* Sr$_{2}$CaWO$_{6}$ (space group C2/m): r2SCAN mean electronic relative permittivity 3.997, long-wavelength refractive index (mean over directions) 1.999
* K$_{4}$ZnBiSb (space group R3m): r2SCAN+D3(BJ) (remark: doubtful) mean electronic relative permittivity 5.008, long-wavelength refractive index (mean over directions) 2.238
* ordered Mg$_{0.5}$Zn$_{0.25}$Hg$_{0.25}$S (space group P$\bar{4}$2m): HLE16 mean electronic relative permittivity 4.200, long-wavelength refractive index (mean over directions) 2.049
* RbTaF6 (space group Fm-3m), +1% uniaxial strain along [001]: r2SCAN+D3(BJ)-ATM mean electronic relative permittivity 1.658, long-wavelength refractive index (mean over directions) 1.288, birefringence (extraordinary less ordinary index) -0.001
* ordered Na$_{0.25}$Li$_{1.75}$O (space group Imm2): PBEsol mean electronic relative permittivity 3.077, long-wavelength refractive index (mean over directions) 1.754
* ordered Ga$_{0.8}$Al$_{0.2}$P$_{0.6}$As$_{0.4}$ (space group R3m), under biaxial strain of -3% in the (10$\bar{1}$0) plane: PBEsol (remark: doubtful) mean electronic relative permittivity 10.85, long-wavelength refractive index (mean over directions) 3.293
* AlGa3P2Sb2 (space group C2), -3% biaxial strain in the (100) plane: PBEsol (remark: doubtful) mean electronic relative permittivity 13.05, long-wavelength refractive index (mean over directions) 3.612
* Ga2Te5 (space group I4/m), +1.2% shear strain between [001] and [110]: PBEsol (remark: doubtful) mean electronic relative permittivity 17.17, long-wavelength refractive index (mean over directions) 4.144
* Ag$_{2}$GaBSe$_{3}$S (space group P1): r2SCAN mean electronic relative permittivity 7.631, long-wavelength refractive index (mean over directions) 2.763
* Cs$_{2}$RbPF$_{6}$ (space group Fm$\bar{3}$m): LDA mean electronic relative permittivity 2.578, long-wavelength refractive index (mean over directions) 1.606, birefringence (extraordinary less ordinary index) 0.000, lowest optical phonon at the zone centre (negative if imaginary) -98.09 cm⁻¹
* Cs$_{2}$Rb$_{2}$NaAg$_{3}$S$_{4}$ (space group Fmm2): PBEsol (remark: doubtful) mean electronic relative permittivity 5.370, long-wavelength refractive index (mean over directions) 2.317
* Ga$_{3}$B$_{4}$P$_{7}$ (space group I$\bar{4}$m2): HLE16 (remark: doubtful) mean electronic relative permittivity 8.860, long-wavelength refractive index (mean over directions) 2.977
* ordered NaIn$_{0.5}$Ga$_{0.5}$H$_{2}$ (space group Amm2), uniaxially strained by +1.6% along [001]: PBEsol (remark: doubtful) mean electronic relative permittivity 7.434, long-wavelength refractive index (mean over directions) 2.727
* Rb$_{2}$TaSCl$_{5}$ (space group I4mm): N12 mean electronic relative permittivity 3.120, long-wavelength refractive index (mean over directions) 1.766, birefringence (extraordinary less ordinary index) 0.060
* Mg$_{6}$HgS$_{6}$Se (space group R3m): PBEsol (remark: doubtful) mean electronic relative permittivity 4.909, long-wavelength refractive index (mean over directions) 2.216
* perovskite YGaO$_{3}$: PBEsol mean electronic relative permittivity 4.597, long-wavelength refractive index (mean over directions) 2.144